Calculated properties

Li<sub>2</sub>MoO<sub>6</sub>Ti (space group #146) | PET-OMAD-S (machine-learned potential) (remark: without LO-TO splitting) | highest-frequency Γ mode without LO–TO splitting 877 cm⁻¹
NiCuAl2 (space group P4/mmm) | revPBE | bulk modulus K 135 GPa